r²SCAN gives an O atom (bonded to 3 In; 3.17 Å from the defect) at an O vacancy (charge +2; the missing O was bonded to 3 In and 1 Zn; nearest metals In at 2.1 Å, Zn at 2.2 Å, In at 2.4 Å, In at 2.9 Å and Ga at 3.0 Å) in am-InGaZnO4 (remark: not checked against measurements; a learned potential made the glass; without the cell's charged background, about 0.2 eV higher per unit of positive charge; with the core hole its sign may differ) an O 1s BE shift (initial state only) vs. mean O BE of the defect-free film of -0.22 eV and a defect-induced initial-state shift in the O 1s binding energy of the same atom of -0.12 eV.